Calculated properties

Compound; Symmetry; Theory; Elastic constant C33 [GPa]; Elastic constant C44 [GPa]; Poisson's ratio (Hill average); Longitudinal speed of sound in a polycrystal [km/s]; Transverse speed of sound in a polycrystal [km/s]; Elastic Debye temperature [K]
tetragonal BiCa2I; P4/mmm; r2SCAN meta-GGA; 99.78; 15.11; 0.237; 3.438; 2.017; 204.7
hexagonal CInY2; P6_3/mmc; r2SCAN meta-GGA; 152.4; 34.83; 0.253; 4.845; 2.787; 324.1